Simulation summary

Task: estimate the r²SCAN result for tetragonal RuAl14 (space group P42/mnm, #136).
Answer: lightness in the CIE L*a*b* color space 92, CIELAB a* (+ red, − green) 1, b* value 1 and chroma (C*_ab) 1